First-principles data

At the HSE06+D3(BJ) level, a Se vacancy with added F near the interface of amorphous HfO2 on monolayer WSe2 (1.6 Å inside the WSe2 monolayer, measured from interface 1) (remark: one site in one model; one charge is only metastable; includes a wider rearrangement of the stack; its depth differs with its charge; this method missed its lab check) shows a transition level above valence band of monolayer WSe2 (0/-1) of -0.26 eV.